Ge(100)-(2×1), with one H on each dimer atom, reaction Ge-H* + ZrCl4 → Ge-Cl* + ZrHCl3 (ligand's swap with surface hydrogen), 1.28 nm² cell by r2SCAN+rVV10 (remark: not checked against measurements) -> adsorption energy before reaction (negative if bound) -0.57 eV, reaction energy ΔE, separated reactants → separated products 1.38 eV, energy of the adsorbed products relative to the separated reactants, before desorption 0.52 eV, desorption energy of the gaseous product 0.86 eV
otherwise H-covered Si(001)-2×1, reaction In(CH3)3(g) → In(CH3)2* + CH3* (dissociative adsorption) at the two atoms of one dimer (bare Si and bare Si), 2.36 nm² cell by rev-vdW-DF2//r2SCAN+rVV10 (remark: not checked against measurements) -> reactant adsorption energy (negative if bound) -0.83 eV, E_rxn of the product vs. separated reactants -3.03 eV
(0001) face of β-Si3N4 bearing 6.0 NH2 and 6.0 NH per 100 Å², reaction N-H* + AlH3(NEtMe2) → N-AlH2(NEtMe2)* + H2 (first ligand exchange), 1.50 nm² supercell by r2SCAN+rVV10 (remark: not checked against measurements) -> reactant adsorption energy (negative if bound) -0.85 eV, overall reaction energy ΔE (isolated reactants → isolated products) -1.12 eV, ΔE_rxn (separated reactants → separated products, best site found) -1.20 eV, reaction energy ΔE_r before product desorption, referenced to the separated reactants -0.88 eV
NH2-terminated α-cristobalite SiO2(101) at 4.9 NH2 nm⁻², etch step (*O)3SiF + H2O(g) → (*O)2SiF(OH) + *OH (H2O breaking the Si-O back bond), 1.63 nm² surface cell by HSE06-D3(BJ)//r2SCAN+rVV10 with a CCSD(T) cluster correction (remark: not checked against measurements; the surface is metastable, as it has a lower form) -> reactant adsorption energy (negative if bound) -0.49 eV, product energy minus the sum of the isolated reactant energies -0.06 eV
chlorinated α-Al2O3(0001) with surface densities of 5.1 nm⁻² terminal Cl and 5.1 nm⁻² bridging OH, reaction O-H* + SiH(NMe2)3 → O-SiH(NMe2)2* + HNMe2 (first ligand exchange), 1.37 nm² surface cell by HSE06-D3(BJ)//r2SCAN+rVV10 (remark: not checked against measurements) -> adsorption energy before reaction (negative if bound) -0.56 eV, reaction energy ΔE, separated reactants → separated products 0.84 eV, reaction energy ΔE, separated reactants → separated products, at the most favorable site found -0.23 eV, energy of the adsorbed products relative to the separated reactants, before desorption 0.40 eV, desorption energy of the gaseous product 0.44 eV
clean GaAs (110) facet, reaction Te(C2H5)2(g) → TeC2H5* + C2H5* (dissociative adsorption; TeC2H5 goes to the Ga atom and C2H5 to the As atom) at two bonded surface atoms (bare Ga and bare As), 1.35 nm² surface cell by HSE06-D3(BJ)//r2SCAN+rVV10 (remark: not checked against measurements) -> adsorption energy before reaction (negative if bound) -1.64 eV, reaction energy with the separated reactants as the zero of energy, to the product -1.92 eV
(-111) crystal plane of beta-phase ZrF4, as a surface, ligand transfer F* + SiCl2(CH3)2 → Cl* + SiFCl(CH3)2, which hands Cl to a top Zr atom (originally bonded to 6 F), 1.80 nm² surface cell by RPBE//r2SCAN+rVV10 (remark: not checked against measurements) -> adsorption energy before reaction (negative if bound) 0.49 eV, overall reaction energy, separated reactants to separated products -0.06 eV, ΔE from separated reactants to adsorbed products, prior to desorption 0.41 eV, product desorption energy -0.47 eV